Simulation summary

| formula | symmetry | case | functional | remark | result |
|---|---|---|---|---|---|
| α-quartz SiO2 | P3221 | Cd on Si's site, charge +2, spin 2, about C2 symmetry, nucleus: Si with 4 O at 1.58 to 1.68 Å, 1.68 Å from the atom with the most spin, mean of 4 alike | r2SCAN on HSE06 geometries | a lower, rearranged state exists; the ground state is unsure; the isotropic part lacks core polarization | ²⁹Si Fermi contact term 8.56 MHz; anisotropic part b of the silicon-29 hyperfine interaction (where A∥ = a + 2b) -0.18 MHz |
| wurtzite GaN | P63mc | Na on Ga's site, charge -2, C3v symmetry, local vibrational mode: the 5th highest of 7, 2-fold degenerate, in a phonon gap | r2SCAN | its lab check passed, but had no case like this | harmonic wavenumber 508 cm⁻¹ |
| reaction MoH2(EtCp)2* → MoH2(cyclo[C(CHCH3)CHCHCHCH])(EtCp)* + H* on Mo(110) precovered with 9.1 O per nm² | - | 1.75 nm² cell | harmonic transition-state theory on r2SCAN+rVV10//rev-vdW-DF2 | the same calculation in rev-vdW-DF2 missed its lab check on clean surfaces' barriers; may be too fast, as any rise to the separated fragments isn't counted | base-10 logarithm of the reaction probability per incident gas molecule at 300 °C, if not blocked by the layer 0.0 |
| reaction Hf(CpH)(NH2)Cl2* → Hf(CpH)Cl2* + NH2* on Hf/N-terminated HfN(100) | - | - | harmonic transition-state theory on optB88-vdW//rev-vdW-DF2 | the same calculation in rev-vdW-DF2 missed its lab check on barriers | log10 of the forward rate coefficient in s⁻¹ at 200 °C 5.0; log10 of the forward rate coefficient in s⁻¹ at 300 °C 6.4; log10 of the forward rate coefficient in s⁻¹ at 400 °C 7.4; log10 of the reverse rate constant in s⁻¹ at 300 °C, per site at unit coverages 10.2 |
| a-InGaZnO4 cooled at a rate of 3 × 10¹² K/s | - | O atom (bonded to 2 In, 1 Ga and 1 Zn; to 2 In and 1 Ga without the defect; 2.99 Å from the defect) at an O vacancy holding two H (charge 0; as two H on metals; the missing O was bonded to 2 In and 2 Zn; nearest metals In at 2.0 Å, Zn at 2.0 Å, Zn at 2.2 Å, In at 2.7 Å and Ga at 3.3 Å) | LAK on r2SCAN geometries | such values missed their lab check; a learned potential made the glass | ¹⁷O quadrupolar coupling constant C_Q -2.52 MHz |
| isolated Zn(ads) at step B (triangular microfacet) of Al(111) | - | - | RPBE | - | E(step foot) − E(terrace) -0.474 eV |
| a regular Ge-Ge bond with added 2 H near the interface of nitrided GeO2 on Ge(001) | - | 1.1 Å into the Ge from interface 2 | HSE06 | one site in one model; the passivant doesn't stay bonded at the defect; its depth differs with its charge | net spin magnetic moment in charge state +3 1 Bohr magnetons; maximum on-site spin moment from Hirshfeld partitioning, on Ge, charge state +3 0.41 Bohr magnetons |
| 4H-SiC | P6_3mc, hexagonal | tantalum substitutional on silicon, 4H polytype, charge -1, spin 1, on the quasi-cubic site of Si, about C3v symmetry, nucleus: Si with 4 C at 1.84 to 1.92 Å, 2.89 Å from the atom with the most spin, mean of 3 alike | HSE06 | - | site spin magnetisation (Voronoi-cell integration) 0.053 electrons; l = 0 projected spin population in the atom's PAW sphere 0.006 electrons; d-orbital spin population in the atom's PAW sphere 0.013 electrons |
| beta-Si3N4 | - | magnesium–hafnium defect pair (Mg_Si–Hf_Si), charge -2, atom: N with 1 Si at 1.62 Å, 1 Hf at 1.89 Å and 1 Mg at 1.93 Å, 1.9 Å from the defect | r2SCAN | - | net Bader charge on N in the ground state -1.96 e; Bader charge difference Δq of N (defective minus pristine crystal) 0.35 e |
| GaAs | F-43m | Cr on Ga's site at the perfect screw dislocation, Burgers vector 1/2⟨110⟩, line along ⟨110⟩, core structure: glide set, reconstructed with a double period, one defect per 16.0 Å of line | HSE06 on r2SCAN geometries | the same calculation in r2SCAN missed its lab check in Si | binding energy to the dislocation in charge state -1 (positive = attractive) 1.15 eV; binding energy to the dislocation in charge state 0 (positive = attractive) 0.92 eV |
| HfSiO4 | I41/amd | P on Si's site next to Ti on Hf's site, charge 0, spin 1/2, about C2v symmetry, nucleus: Si with 4 O at 1.63 Å, 3.5 Å from the atom with the most spin, mean of 2 alike | DD-PBE0 on HSE06 geometries | - | site spin magnetisation (Voronoi-cell integration) 0.001 electrons |
| TaSi2 | P6222 | C40 structure, in tension along [10-10], other stresses relaxed | r2SCAN | - | [-12-10] lateral strain at a longitudinal tensile strain of 1% -0.1 %; [-12-10] lateral strain at a longitudinal tensile strain of 2.5% -0.4 %; [-12-10] lateral strain at a longitudinal tensile strain of 5% -0.8 %; [-12-10] lateral strain at a longitudinal tensile strain of 7.5% -1.2 %; [-12-10] lateral strain at a longitudinal tensile strain of 10% -1.7 %; [-12-10] lateral strain at a longitudinal tensile strain of 12.5% -2.1 % |
| interstitial Sc atom in amorphous hydrogenated silicon nitride, a-SiN:H, containing 20 at.% H | - | mean over cells' lowest sites | DD-PBE0 on r2SCAN geometries | not checked against measurements; the glass is a bond-switching model; the guest binds to a flaw of the glass in some cells | (+3/+1) level relative to the valence band maximum 1.97 eV; (+1/0) level relative to the valence band maximum 4.19 eV |
| the reaction Cu(acac)* → Cu* + acac* on Al/Cu-terminated θ-CuAl2(101) | - | acac: acetylacetonate | harmonic transition-state theory on rev-vdW-DF2 | this method missed its lab check on barriers; the surface itself rearranges; no saddle, as the path falls straight to the products | log10 of the forward rate coefficient in s⁻¹ at 200 °C 13.0; log10 of the forward rate coefficient in s⁻¹ at 300 °C 13.0; log10 of the forward rate coefficient in s⁻¹ at 400 °C 12.9; log10 of the reverse rate constant in s⁻¹ at 300 °C, per site at unit coverages 11.1 |
| amorphous Ga-Zn oxide (Ga:Zn = 1:1) | - | Zn atom (neighbours O at 1.92, 1.94 and 2.08 Å; H at 1.59 Å; nearest metal Zn at 2.83 Å; 1.59 Å from the defect) at interstitial H (charge -1; as H on metal; nearest metals Zn at 1.6 Å, Zn at 1.8 Å, Ga at 3.1 Å, Ga at 3.1 Å and Zn at 3.3 Å) | HSE06 on r2SCAN geometries | such values missed their lab check; a learned potential made the glass; usually not the lowest form at this charge; the sign means little, as η is near 1 | ⁶⁷Zn NMR quadrupolar coupling parameter C_Q 19.7 MHz; electric field gradient asymmetry parameter 0.93 |
| a-WO3 | - | reaction W-O + HF → W-F + H-O of one molecule with one W-O bond, at one 1.69 Å bond picked as typical, with the attacked W bonded to 6 O, and the leaving O to 1 W | r2SCAN+rVV10 | this method missed its lab check on reaction energies; a learned potential made the glass; its cells are open ones, with large voids; the search is unsure in glasses with a metal; the attacked bond doesn't fully break | ΔG_rxn (25 °C, each gas at 1 bar) 0.31 eV; ΔG_rxn (400 °C, each gas at 1 bar) 0.89 eV; ΔG_rxn (900 °C, each gas at 1 bar) 1.65 eV |